1. orthorhombic GaIn$_6$Mg$_5$ (Immm): r2SCAN formation energy -0.10 eV per atom
2. cubic SnRhRuY (F$\bar{4}$3m): r2SCAN density of states within about 0.2 eV of the Fermi level 0.137 states/eV per atom
3. tetragonal Ag$_4$CaP$_2$ (P4$_2$/mnm): MS-B86bl density of states within about 0.4 eV of the Fermi level 0.152 states/eV per atom
4. Ag2TeO3 (P21/c), (001) surface, 3.6 Å film: HSE06 electron affinity 2.19 eV
5. tetragonal GaPtSi (P4/nmm): r2SCAN formation energy -0.57 eV per atom
6. Cu3SbS4 (Pmn21), Ge substituting for Sb, 1 in 4: PBEsol substitution energy -1.06 eV
7. trigonal InCuNiHf (P$\bar{3}$m1), neutral Hf-on-Cu antisite defect, 32-atom supercell: r2SCAN+rVV10 density of states within about 0.4 eV of the Fermi level 0.507 states/eV per atom
8. Ni4GeSi (Pmn21), (100) surface, 5.6 Å film: PBEsol density of states within about 0.2 eV of the Fermi level 0.664 states/eV per atom